Simulation summary

When tetrakis(dimethylamido)hafnium adsorbed on clean C54-TiSi2(001) surface (surface cell area 1.57 nm², p = 10 Pa) is calculated with transition-state theory on optB88-vdW//r²SCAN+rVV10 (remark: not checked against measurements; the slab has a lower form), the log10 of the equilibrium fractional coverage by the intact molecule, ignoring reactions (250 °C) is 0.0.